Simulation summary

Si-site C near the boundary between SiO2 and polar-face 4H-SiC, 1.3 Å into the amorphous SiO2 from interface 2, the C face, (000-1), of 4H-SiC against SiO2, at a site bonded to 4 O | TASK (remark: one site in one model; a metastable level in HSE06; involves a charge that breaks a bond of the interface's own; the same calculation in HSE06 missed its lab check) | transition level above valence band of 4H-SiC (0/-1) 1.54 eV
interstitial C near the interface of Al2O3 on 4H-SiC(0001), 4.4 Å into the amorphous Al2O3 from interface 2, the C face, (000-1), of 4H-SiC against Al2O3, bonded to 1 Al + 2 O at charge +2, bonded to 3 Al + 1 O at charge -2 | TASK (remark: one site in one model; includes a wider rearrangement of the stack; the defect moves or rebonds away from this site; the same calculation in HSE06 missed its lab check) | transition level above valence band of 4H-SiC (-1/-2) 2.03 eV